## low-density a-InGaZnO4 model with ρ = 5.24 g·cm⁻³, Ga atom (bonded to 4 O; 3.47 Å from the defect) at an O vacancy (charge 0; the missing O was bonded to 1 In, 1 Ga and 1 Zn; nearest metals Ga at 1.5 Å, Zn at 1.7 Å, In at 2.3 Å, Zn at 3.0 Å and Zn at 3.2 Å)
HSE06 on r²SCAN geometries results
remark: such values missed their lab check; a learned potential made the glass; the structure isn't a minimum in HSE06
nuclear quadrupole coupling constant C_Q of ⁷¹Ga: 11.8 MHz